First-principles data

* Ba2Bi2O7 [Imma], strontium-on-barium substitution (site 2 of 2), 1 in 8: PBEsol (remark: doubtful: the average over energy may be far from the value at the Fermi level itself, and can even change the other way) density of states within about 0.4 eV of the Fermi level 0.167 states/eV per atom
* TaCo4Ag [F-43m], neutral Ag vacancy, 24-atom cell, from the pure elements: N12 (remark: doubtful: it includes the strain energy of another functional's geometry) formation energy 2.42 eV
* Co2GeRuSi2 [P4mm], (110)-oriented surface, 8.1 Å film: PBEsol work function 4.75 eV
* CaIn5Pd [P4/mmm], neutral vacant indium site (12-fold site), 28-atom cell, from the pure elements: rMS-RPBEl (remark: doubtful: it includes the strain energy of another functional's geometry) formation energy 0.94 eV
* Cl2HgO2PbSn [Cm]: r²SCAN electron effective mass 0.55 electron masses
* MgHfPtZn [F-43m], (110) surface, 6.8 Å film: r²SCAN work function 4.11 eV
* Ca2I6Pb [P-31m], freestanding sheet, 3 layers: r²SCAN calculated smallest direct gap 3.779 eV
* AsMnSe [P21/c]: r²SCAN density of states within about 0.4 eV of the Fermi level 0.510 states/eV per atom, spin polarisation near the Fermi level -45.68 %, largest spin moment on one atom 1.635 μB
* Al5P2AsSb2 [Imm2]: PET-OMAD-S (machine-learned potential) lowest optical phonon at the zone centre (negative if imaginary) 57.92 cm⁻¹
* hafnium tritelluride (HfTe3) [P21/m], zirconium-on-hafnium substitution, 1 in 8: r2SCAN+D3(BJ) substitution energy -0.42 eV
* Hf4SSe6Te [Cm], sheet, 1 layer: HSE06+D3 ionization energy 5.65 eV
* Ge2NbO8Y [I-4m2], bismuth-on-germanium substitution (site 1 of 2), 1 in 6: WC (remark: doubtful) net spin moment of the cell 0.110 μB, largest spin moment on one atom 0.018 μB